Computed values

perovskite-type BaZrO<sub>3</sub> co-doped on the Zr sublattice with 1 Ga and 1 Nb per 8 formula units, space group C2/m, lowest-energy configuration sampled, fully relaxed at zero pressure by r2SCAN+rVV10 (remark: not checked against measurements; its symmetry isn't settled) → average bond length d<sub>av</sub> of Ga 2.055 Å, shortest Ga–ligand distance 2.017 Å, effective coordination number (ECoN) of Ga 5.7, maximum deviation of gallium from its ideal crystallographic position 0.00 Å, maximum deviation of oxygen from its ideal crystallographic position 0.10 Å
metal-ferroelectric-metal stack of (111)-oriented Pca2_1 Hf<sub>0.5</sub>Zr<sub>0.5</sub>O<sub>2</sub> and Rh(111) electrodes at zero bias, 6 cation planes thick, ordered alloy, fcc Rh strained to fit the film, abrupt single-domain model, polarization counted from cubic fluorite, with 1/2 F added for each outermost cation at its top interface, at the top electrode by PBEsol with a finer k-mesh on r2SCAN+rVV10 geometries (remark: the same calculation in r2SCAN+rVV10 missed its lab check; rough, as the potential in the film isn't linear; includes any change in the interface's bonding) → change in electron barrier height on polarisation reversal (pointing away from the electrode minus towards it) -0.36 eV
wurtzite AlN (space group P63mc), Be on Al's site next to Zn on Al's site, in its lowest form at each charge by DFT-r2SCAN (remark: the pair may not be bound; not checked against measurements) → trap level E<sub>t</sub> − E<sub>v</sub> (2-/1-) 1.34 eV, pressure coefficient of ε(-1/-2) − E<sub>V</sub> 7 meV/GPa, rate of change with pressure of E<sub>C</sub> − E<sub>T</sub> for the (-1/-2) level 36 meV/GPa
unterminated amorphous InGaZnO<sub>4</sub>, reaction ZrCl4 → ZrCl3* + Cl* (dissociative adsorption), in-plane supercell area of 1.16 nm² by transition-state theory on HSE06-D3(BJ)//r2SCAN+rVV10 (remark: r2SCAN+rVV10 missed its lab check on barriers; one patch of a glass that a learned potential made) → base-10 logarithm of the forward reaction rate constant (s⁻¹) from the adsorbed complex at 100 °C 5.9, base-10 logarithm of the forward reaction rate constant (s⁻¹) from the adsorbed complex at 200 °C 7.2, base-10 logarithm of the forward reaction rate constant (s⁻¹) from the adsorbed complex at 300 °C 8.1, base-10 logarithm of the forward reaction rate constant (s⁻¹) from the adsorbed complex at 400 °C 8.7